water attack on SiF3-H with Si–H bond rupture in aqueous media, 3 further explicit waters, in pure water, associative path / ωB97M-V/SMD//B3LYP-D4 (remark: this method missed its lab check) / ΔE_el(separated reactants → reactant complex) -13.3 kJ/mol / electronic energy of intermediate 1 (adduct) referenced to the infinitely separated reactants -37.5 kJ/mol / E_el(TS2, H transfer) − E_el(separated reactants) -32.3 kJ/mol / electronic energy of the second intermediate (adduct) relative to the isolated reactants -43.7 kJ/mol / electronic energy of the third transition state relative to the separated reactants (Si-H breaks and 2 H transfers) 25.3 kJ/mol / electronic energy of the post-reaction complex with respect to the separated reactants -97.9 kJ/mol
lone Co adatom on the In-alloyed Ru(0001) surface, with In in 25% of top-layer sites / transition-state theory on r2SCAN+rVV10 with PBEsol's prefactor (remark: not checked against measurements; the slab's magnetism may be an artefact; the added element's arrangement is assumed; the prefactor is assumed, and may be tenfold off) / Γ_ex per path for adatom exchange with a surface atom at 25 °C 2.4e-16 s⁻¹ / Γ_ex per path for adatom exchange with a surface atom at 100 °C 1.1e-10 s⁻¹ / Γ_ex per path for adatom exchange with a surface atom at 250 °C 0.00032 s⁻¹ / Γ_ex per path for adatom exchange with a surface atom at 400 °C 1.2 s⁻¹
zircon-type ZrSiO4, hydrogen incorporated on the oxygen sublattice (H(O)) / r2SCAN (remark: this charge state isn't settled) / QTAIM charge of the H atom with the defect in the -2 charge state -0.55 e / QTAIM charge of the H atom with the defect in the -3 charge state -0.60 e
a-Si3N4 slab terminated by NH2 (4.3 nm⁻²) and NH (4.3 nm⁻²), reaction N-H* + HfCp2Me2 → N-Hf(C5H5)2Me* + CH4 (HfCp2Me2 = bis(cyclopentadienyl)dimethylhafnium) at a full inhibitor layer of acetylacetone (enol) (bound by Hacac + NH2* → C5H7O2* + NH3; 3.4 per nm²), 1.16 nm² cell / HSE06-D3(BJ)//r2SCAN+rVV10 (remark: not checked against measurements; from a constrained structure, not a true saddle; its edge-sharing tetrahedra may be unusually reactive; one patch of a glass that a learned potential made; the slab has a lower form) / transition-state energy relative to the separated reactants 7.44 eV / E_a from the adsorbed state 8.20 eV / E_TS(inhibited) − E_TS(uninhibited), each at its best site 7.50 eV
reactant complex of the gas-phase ligand exchange MoH2Cp2 + BCl3 → MoHCp2Cl + BHCl2, singlet / PBE0-D3(BJ)//ωB97X-D3(BJ) (remark: not checked against measurements) / ΔH_298 with respect to the isolated reactants -45.8 kJ/mol
SiO2(101) (α-cristobalite, single SiOH: 4.9 nm⁻²), Al atom (bonded to 4 C) of intact adsorbed Al2Me6, coverage 0.61 per nm² / r2SCAN ΔSCF on r2SCAN+rVV10 geometries (remark: not checked against measurements; partly dissociated, with a bond stretched by over 18%) / core-level Al 2p3/2 binding-energy shift (relative to Al bonded to 4 C in gaseous Al2Me6) -0.86 eV / initial-state part of the Al 2p3/2 shift (relative to Al bonded to 4 C in gaseous Al2Me6) -0.26 eV / final-state (screening) part of the Al 2p3/2 shift (relative to Al bonded to 4 C in gaseous Al2Me6) -0.60 eV
the intermediate in the aqueous cleavage of the Si-C bond of Si(OH)3-CH2SiH3 (a cluster model of SiC or SiCO) by HF2⁻, 6 further explicit waters, etchant at 1 mol/L, associative path; at this point: adduct / ωB97M-V/SMD//B3LYP-D4 / Si(central)–C(leaving) Wiberg index 0.74 / IAO partial charge of the central Si 1.81 e / q_IAO(leaving C) -1.11 e / Wiberg bond index of the newly formed Si–F bond 0.44
isolated slab with 5 metal-atom layers built from bulk ferroelectric Pca21 ZrO2 in the (011) orientation, polar axis c, bare / r2SCAN+rVV10 (remark: not checked against measurements) / ΔE_bulk of the parent phase relative to the m-phase (P21/c) 34.8 meV per cation
MoP in P-6m2, free-standing 0.63 nm diameter [10-10] nanowire, 12 atoms per repeat, as Mo6P6, 300 K, current along the wire / PBEsol on rescaled r2SCAN geometries (remark: not checked against measurements; partly reconstructed from the ideal cut) / Sharvin conductance 1.99 G₀ / ballistic conductance normalised to cross-sectional area 0.506 ×10¹⁵ S/m² / ballistic conductance per area normalized to the bulk value 0.817 / fraction of bulk conductivity at the same constant scattering time 0.490
the reaction CO* → C* + O* on Ir(111) / RPBE//rev-vdW-DF2 (remark: not checked against measurements) / reaction energy E_rxn, non-interacting separate adsorbates 1.66 eV
wurtzite AlN with 12.5% Zn and 12.5% Ti on the cation sublattice, stress-free, one quasi-random Al36Zn6Ti6N48 cell, lowest unconstrained path found for polarization reversal in 48 formula units / HSE06 on r2SCAN+rVV10 geometries (remark: not checked against measurements) / ΔE_sw (switching barrier) 73.8 meV per formula unit
F-covered Al(111) (0.9 F atoms per nm² on the terrace), etch step *AlF2 + *F → AlF3(g) (the Al is an adatom, and takes F from the terrace), 1.10 nm² cell / RPBE//r2SCAN+rVV10 (remark: not checked against measurements) / energy change of reaction through to fully separated products 0.11 eV / reaction energy to the adsorbed products, before desorption -0.67 eV / E_des of the gaseous product 0.78 eV